DFT results

| Compound | Symmetry | Case | Method | net magnetic moment μ [μB/atom] |
|---|---|---|---|---|
| MoSrF₆ | C2/m, No. 12 | -0.75% biaxial strain in the (100) plane | LDA | 0.25 |